AgLa₂Y (P4mm); rMS-RPBEl; atomic volume: 31.0 Å³/atom
MgB₂SiO₆ (R3̄); HSE06 hybrid DFT; atomic volume: 8.2 Å³/atom
HfCoGe₂ (P4/nmm); WC; atomic volume: 15.5 Å³/atom
In₃Al₃P₂Sb₄ (P3m1); HISS; atomic volume: 28.5 Å³/atom
BeTe (F-43m), +0.75% uniaxial strain along [001]; TM; atomic volume: 22.1 Å³/atom
Ba₂Ga₃Si (P6/mmm), ε_biax = -2% in the (112̄0) plane; HISS; atomic volume: 26.8 Å³/atom
IrAsTe (Pmn2₁), ε_biax = -1% in the (100) plane; DFT-LDA; atomic volume: 20.1 Å³/atom
Zr₄InSnN₂ (P6̄m2); HSE06 hybrid DFT; atomic volume: 17.2 Å³/atom